First-principles data

| Compound | Case | Method | Remark | Result |
|---|---|---|---|---|
| amorphous In-Ga-Zn oxide (In:Ga:Zn = 4:1:1) | O atom (neighbours Ga at 1.80 Å (which has 3 O), Zn at 1.95 Å (4 O), In at 2.19 Å (6 O); 1.92 Å from the defect) at an O vacancy holding one H (charge 0; as H on metal; the missing O was bonded to 2 In, 1 Ga and 1 Zn; nearest metals Zn at 2.0 Å, In at 2.3 Å, In at 2.3 Å, Ga at 2.3 Å and Ga at 3.3 Å) | r2SCAN meta-GGA | a learned potential made the glass; it may ionize in a larger cell; this form is never the stable one in HSE06 | integrated s spin density within the atom's PAW sphere 0.005 electrons; α minus β p-electron population in the atom's PAW sphere 0.057 electrons |
| inward diffusion of F at the Si-terminated NiSi2(111) surface | 2.0 F atoms/nm², from its most stable site on the surface to that up to 2.58 Å deep | rev-vdW-DF2 + harmonic transition-state theory | not checked against measurements; a whole plane shifted sideways, so it may depend on the slab's size; a lower route may have been missed | log10 k (k in s⁻¹) at 200 °C -32.9; log10 k (k in s⁻¹) at 300 °C -25.1; log10 k (k in s⁻¹) at 400 °C -19.5 |
| 1L HfSe2 on 1L GaSe in parallel orientation with AbbA BcA registry | stacking listed bottom to top, anions in uppercase, layers strained to a common in-plane lattice constant | rev-vdW-DF2 | not checked against measurements | Δφ (electrostatic potential in vacuum, above minus below) -58.1 mV; wavenumber of the rigid-layer shear mode 13.7 1/cm; rigid-layer breathing mode frequency 27.1 1/cm |
| pristine tungsten (110) substrate | surface W atom (bonded to 10 W, and to O of the adsorbate; level with the adsorbate-free surface's top heavy atom; one of 2 alike) beside reacted N2O (split into N2 (on W) and O (on W)), coverage = 0.88/nm2 | r2SCAN ΔSCF on r2SCAN+rVV10 geometries | its lab check passed, but had no case like this; other products may be lower | binding energy E_b of the tungsten 4f7/2 level with respect to the Fermi energy after calibration to one experimental line 31.30 eV; W 4f7/2 chemical shift referenced to the substrate's own W 4f7/2 line -0.09 eV; initial-state W 4f7/2 chemical shift referenced to the substrate signal 0.03 eV; relaxation contribution to the W 4f7/2 chemical shift with respect to the substrate peak -0.12 eV |
| a-GaZnO (Ga:Zn = 1:1) | Zn atom (bonded to 4 O at 1.87 to 2.07 Å), undefected host, quenched structure no. 2 | LAK on r2SCAN geometries | such values missed their lab check; a learned potential made the glass | nuclear quadrupole coupling constant C_Q of ⁶⁷Zn -23.1 MHz |
| gas-phase reaction Lu(NH2)3 → Lu(NH2)2 + NH2 | - | a collision-limit estimate on ωB97M(2)//PBE0-D3(BJ) | not checked against measurements | log₁₀ of the upper-bound high-pressure-limit rate coefficient in s⁻¹ at 200 °C -24.8; log₁₀ of the upper-bound high-pressure-limit rate coefficient in s⁻¹ at 300 °C -17.3; log₁₀ of the upper-bound high-pressure-limit rate coefficient in s⁻¹ at 400 °C -12.0 |
| isolated neutral Y–Ru diatomic system | lowest of the calculated electronic states | scalar-relativistic r2SCAN | - | ε_HOMO(R = 0.7 Å) -2.16 eV; ε_HOMO(R = 0.8 Å) -2.44 eV; ε_HOMO(R = 0.9 Å) -2.71 eV; ε_HOMO(R = 1 Å) -2.79 eV; ε_HOMO(R = 1.1 Å) -2.79 eV; ε_HOMO(R = 1.2 Å) -2.78 eV |
| the Σ29 (730)[001] symmetric tilt grain boundary in bcc Mo | - | PBEsol + Landauer transport | the same calculation in r2SCAN missed its lab check | area-normalized resistance 1.06 fΩ m²; electron reflection coefficient R (mean) 57.3 %; Landauer conductance per unit area 0.5379 ×10¹⁵ S/m² |